Ge2SbAlSe5 (P3m1) by rev-vdW-DF2 -> mass density 5.453 g cm⁻³, mean NN distance 2.704 angstrom, a 3.903 angstrom, c-axis lattice parameter 15.90 angstrom, mean distance between the Se site and its first-shell neighbors 2.785 angstrom